Zr2S3 (C2/m), -2.25% uniaxial strain along [100]
functional: rSCAN
density of states within about 0.2 eV of the Fermi energy: 0.450 states/eV per atom

tetragonal ScMnPt2 (P4/mmm), (001)-plane biaxial strain: -2.4%
functional: WC
V/N: 15 A^3/atom

tetragonal YNbGe (I4/mmm)
functional: PET-MAD-S 1.6 (machine-learned potential)
V/N: 21 A^3/atom

orthorhombic Pb2BiInS5 (Cmc21)
functional: PET-OMat-S (machine-learned potential)
remark: doubtful: it relaxed to a cell whose proportions differ from the given one's by over 8%
formation energy from the elements: -0.5 eV/atom

trigonal Hf3S3Se2Te (P3m1)
functional: MS1
density of states within about 0.2 eV of the Fermi energy: 0.176 states/eV per atom

AgCu2GaTe4 (I-42m), +2% biaxial strain in the (001) plane
functional: r²SCAN
lattice parameter a: 6.221 Å
unit-cell parameter c: 11.50 Å
density ρ: 6.082 g/cm3
mean nearest-neighbour (NN) spacing: 2.598 Å
shortest Te nearest-neighbour distance: 2.566 Å
maximum first-shell Te–neighbour separation r_max: 2.746 Å

monoclinic Ag2Te2Se (C2/m)
functional: revTPSS
remark: doubtful: it includes the strain energy of another functional's geometry
formation energy from the elements: 0.1 eV/atom

tetragonal TiPt2Al5 (I4/mmm)
functional: EAM (force field)
remark: doubtful: it relaxed to a cell whose proportions differ from the given one's by over 8%
V/N: 16 A^3/atom